Calculated properties

one-shot HSE06 on r²SCAN+rVV10 orbitals and geometries run on slab model of the orthorhombic Pca21 HfO₂ (011) surface (free-standing, 8 cation layers), polar axis c, in-plane lattice relaxed, with areas as cut, with 1 × (OH⁻ added on the positive face and H⁺ added on the negative face) per 37 Å² cell (remark: not checked against measurements) finished: surface formation energy (mean of both faces, relative to the crystal and free H2O at 0 K) = 1.10 J/m2, relative energy ΔE taking the bulk m-phase (P21/c) and isolated H₂O at 0 K as zero = 390.9 meV per cation, polymorph energy of the bulk from which the slab was cut, measured from the monoclinic (P21/c) bulk = 71.9 meV per cation
r²SCAN+rVV10 run on a free-standing (-101) film of 8 cation layers cut from monoclinic (P21/c) Hf0.5Zr0.5O2, Hf and Zr in alternate planes, at +1.5% biaxial strain, bare (remark: not checked against measurements) finished: surface formation energy (mean of both faces, relative to the equally strained crystal) = 1.65 J/m2, energy with respect to strain-free monoclinic bulk (P21/c) = 483.2 meV per cation, energy of the corresponding bulk at the same strain with respect to unstrained monoclinic (P21/c) bulk = 18.2 meV per cation, vacuum-level difference ΔE_vac between the two sides (absolute value) = 0.00 eV